Sr-Ta-Ir-Al compound SrTaIr₂Al (I4̄m2, tetragonal) / r²SCAN / resistivity × MFP, worst axis: 18.1 ×10⁻¹⁶ Ω m²
WRuAl (Cmcm) / r²SCAN / resistivity × MFP, worst axis: 30.4 ×10⁻¹⁶ Ω m²
Sr2MgIn3Sn4 (P-4m2) / r²SCAN / resistivity × MFP, worst axis: 113 ×10⁻¹⁶ Ω m²
lanthanum platinum phosphide LaPt₂P₂ (P4/nmm, tetragonal) / r²SCAN / resistivity × MFP, worst axis: 50.8 ×10⁻¹⁶ Ω m²
titanium gallium carbide Ti₃GaC (Pmmm, orthorhombic) / r²SCAN / resistivity × MFP, worst axis: 37.6 ×10⁻¹⁶ Ω m²
strontium calcium tin phosphide SrCaSn₂P₂ (P4mm, tetragonal) / r2SCAN+rVV10 / resistivity × MFP, worst axis: 76.8 ×10⁻¹⁶ Ω m²
Ca-La-Cu compound Ca₂LaCu₆ (P6/mmm, hexagonal) / r²SCAN / resistivity × MFP, worst axis: 16.1 ×10⁻¹⁶ Ω m²
Rh-Au-Zn compound Rh₂AuZn₉ (P4/mmm, tetragonal) / r²SCAN / resistivity × MFP, worst axis: 20.8 ×10⁻¹⁶ Ω m²
Sr-Pd-Pt compound Sr₂PdPt₂ (Immm, orthorhombic) / r²SCAN / resistivity × MFP, worst axis: 47.8 ×10⁻¹⁶ Ω m²
SrAl3Si (I4mm) / r²SCAN / resistivity × MFP, worst axis: 36.3 ×10⁻¹⁶ Ω m²
silver scandium tin selenide Ag₃Sc₂SnSe₆ (C2/m, monoclinic) / r²SCAN / resistivity × MFP, worst axis: 144 ×10⁻¹⁶ Ω m²
dysprosium rhodium boride DyRh₃B₂ (P6/mmm, hexagonal) / r²SCAN / resistivity × MFP, worst axis: 28.3 ×10⁻¹⁶ Ω m²
calcium rhodium platinum nitride Ca₂RhPtN (P4/mmm, tetragonal) / r²SCAN / resistivity × MFP, worst axis: 26.9 ×10⁻¹⁶ Ω m²
La-Zr-Sn compound La₂Zr₃Sn₄ (P2₁/c, monoclinic) / r²SCAN / resistivity × MFP, worst axis: 45.7 ×10⁻¹⁶ Ω m² / transport spin polarization P_t: 6 %
zirconium nickel phosphide Zr₂Ni₁₂P₇ (P6̄, hexagonal) / r²SCAN / resistivity × MFP, worst axis: 59.8 ×10⁻¹⁶ Ω m²
Y-Rh-Sn compound Y₃Rh₂Sn₃ (P6̄2m, hexagonal) / r²SCAN / resistivity × MFP, worst axis: 23.8 ×10⁻¹⁶ Ω m²
yttrium rhodium silicide YRhSi (Pnma, orthorhombic) / r²SCAN / resistivity × MFP, worst axis: 29.1 ×10⁻¹⁶ Ω m²
strontium calcium gallium silicide SrCaGa₂Si₂ (P6₃/mmc, hexagonal) / r²SCAN / resistivity × MFP, worst axis: 38.1 ×10⁻¹⁶ Ω m²
Ag₃TeS₃ (P2₁/m, monoclinic) / r²SCAN / resistivity × MFP, worst axis: 402 ×10⁻¹⁶ Ω m²
SrPd₂GeSi (I4mm, tetragonal) / r²SCAN / resistivity × MFP, worst axis: 12.2 ×10⁻¹⁶ Ω m²
Ba-Mg compound Ba₂Mg (Pnma, orthorhombic) / r²SCAN / resistivity × MFP, worst axis: 254 ×10⁻¹⁶ Ω m²
Ca-Mg-Ir-Ga compound Ca₂Mg₃Ir₂Ga (Cm, monoclinic) / r²SCAN / resistivity × MFP, worst axis: 29.0 ×10⁻¹⁶ Ω m²
Zr-Fe-Zn compound Zr₄FeZn (P4/mcc, tetragonal) / r²SCAN / resistivity × MFP, worst axis: 28.4 ×10⁻¹⁶ Ω m²
Ca-Ni-Al compound CaNiAl₉ (P6₃/mmc, hexagonal) / r²SCAN / resistivity × MFP, worst axis: 17.9 ×10⁻¹⁶ Ω m²
manganese boride Mn₃B (Cmcm, orthorhombic) / r²SCAN / resistivity × MFP, worst axis: 46.6 ×10⁻¹⁶ Ω m²
Nb-Fe compound Nb₃Fe (P2₁/m, monoclinic) / r²SCAN / resistivity × MFP, worst axis: 27.0 ×10⁻¹⁶ Ω m² / transport spin polarization P_t: -14 %
scandium nickel iridium boride ScNi₂IrB (P4/mmm, tetragonal) / r²SCAN / resistivity × MFP, worst axis: 16.5 ×10⁻¹⁶ Ω m²
Ca-Cu-In compound Ca₈Cu₂In (C2/m, monoclinic) / r²SCAN / resistivity × MFP, worst axis: 36.5 ×10⁻¹⁶ Ω m²
Eu2Ni12P7 (P-6) / r²SCAN / resistivity × MFP, worst axis: 35.7 ×10⁻¹⁶ Ω m² / transport spin polarization P_t: 0.0 %
La2Ir2In (Immm) / r²SCAN / resistivity × MFP, worst axis: 27.1 ×10⁻¹⁶ Ω m²
palladium indium antimonide Pd₆InSb (P4/mmm, tetragonal) / r²SCAN / resistivity × MFP, worst axis: 45.4 ×10⁻¹⁶ Ω m²
Pd-Cd-In compound Pd₃Cd₂In₂ (R3̄m, rhombohedral) / r²SCAN / resistivity × MFP, worst axis: 19.0 ×10⁻¹⁶ Ω m²